Computed values

We ran HSE on ZrTiAs (space group I4/mmm) and found that its density of states within about 0.2 eV of the Fermi level is 0.376 states/eV per atom.
When lanthanum yttrium indium nitride (La5YIn2N2) (space group I4/mmm, no. 139) is calculated with HSE, the density of states within about 0.2 eV of the Fermi level is 0.379 states/eV per atom, the shear modulus (Hill average) is 50.06 GPa, the Young's modulus (Hill average) is 122.5 GPa, the elastic constant C11 is 132.4 GPa, the elastic constant C12 is 44.79 GPa and the elastic constant C13 is 42.90 GPa.
When intermetallic Sr2Zn2Al (space group Immm, no. 71) is calculated with MS2, the density of states within about 0.2 eV of the Fermi level is 0.576 states/eV per atom.
When intermetallic HfTaAl4 (space group F-43m, no. 216) (keeping the HfZrAl4 lattice) is calculated with r²SCAN, the density of states within about 0.2 eV of the Fermi level is 0.466 states/eV per atom, the Drude plasma energy (mean over directions) is 4.147 eV and the resistivity times mean free path, ρλ (mean over directions) is 16.66 10⁻¹⁶ Ω m².
When strontium silver lead germanide (SrAg2PbGe) (space group Imm2, no. 44) (keeping the SrAg2GaGe lattice) is calculated with GGA-PBEsol, the density of states within about 0.2 eV of the Fermi level is 0.308 states/eV per atom.
When intermetallic MnBi2 (space group Pnnm, no. 58) is calculated with HSE (remark: not the ground state; doubtful: it relaxed to a cell whose proportions differ from the given one's by over 8%), the density of states within about 0.2 eV of the Fermi level is 0.276 states/eV per atom, the spin polarisation near the Fermi level is 35.63 % and the largest spin moment on one atom is 4.618 μB.
We ran r2SCAN+SOC on intermetallic Zr2AgAl (space group P4/mmm, no. 123) (+0.5% strain applied along the [110] axis) (remark: doubtful: the average over energy may be far from the value at the Fermi level itself, and can even change the other way) and found that its density of states within about 0.2 eV of the Fermi level is 0.802 states/eV per atom.
We ran HSE on intermetallic Mo3Cu (space group Immm, no. 71) (keeping the Mo3Ag lattice) and found that its density of states within about 0.2 eV of the Fermi level is 0.639 states/eV per atom and its mean Fermi velocity is 4.913 10⁵ m/s.